Calculated properties

According to r²SCAN, CoOsGe2 (P21, monoclinic) has a formation energy from the elements of 0.0 eV atom⁻¹.
According to r²SCAN, La3RuIr2In3 (P-62m, hexagonal) has a formation energy from the elements of -0.7 eV atom⁻¹.
According to HSE, RhSn10Ge4SbO32 (P1) has a formation energy from the elements of -1.6 eV atom⁻¹.
At the r²SCANh level, Ca7Zn8NiO16 (Pmn21, orthorhombic) (non-spin-polarized) shows a formation energy from the elements of -2.2 eV atom⁻¹.
At the GGA-PBEsol level, TaNbMo2B4 (Pm) shows a formation energy from the elements of -0.7 eV atom⁻¹.
According to r²SCAN, La2Tl (P-6m2, hexagonal) has a formation energy from the elements of -0.4 eV atom⁻¹.
At the r²SCAN+rVV10 level, GaAl2BC3 (P63/mmc, hexagonal) shows a formation energy from the elements of 0.0 eV atom⁻¹.
According to r²SCAN, Pd3Te (I4/mmm, tetragonal) has a formation energy from the elements of -0.2 eV atom⁻¹.
At the r²SCANh level, GdZn6Sn5Sb2As9S (P1, triclinic) shows a formation energy from the elements of -0.3 eV atom⁻¹.
At the r²SCAN level, La2MnNbO6 (P21/c, monoclinic) shows a formation energy from the elements of -3.1 eV atom⁻¹.
According to r²SCAN+rVV10, SrPbTe2 (P4/mmm, tetragonal) has a formation energy from the elements of -1.3 eV atom⁻¹.
According to r²SCAN, Fe12CN2 (C2/c, monoclinic) has a formation energy from the elements of 0.0 eV atom⁻¹.